Simulation summary

Formula & Case & Functional & Remark & Result \\
\hline
dissociation of adsorbed Mo(cyclo[C(CHCH3)CHCHCHCHCH]) into Mo* and cyclo[C(CHCH3)CHCHCHCHCH]* on Mo(321) & - & rev-vdW-DF2 & this method puts whole depositions too far uphill & ΔE of reaction with adsorbates at infinite separation -0.19 eV \\
bare (0001) face of ruthenium & reaction Ru(C6H6)(chd) → C12H13Ru* + H* (by C-H scission; Ru(C6H6)(chd) = (benzene)(1,3-cyclohexadiene)ruthenium) at a full inhibitor layer of bis(dimethylamino)dimethylsilane (bound by SiMe2(NMe2)2 → SiC6H17N2* + ½ H2; 1.9 per nm²), less one molecule per cell,, A = 1.57 nm² per cell & optB88-vdW//r2SCAN+rVV10 & not checked against measurements & adsorbed-product state energy with respect to the isolated reactants -2.01 eV \\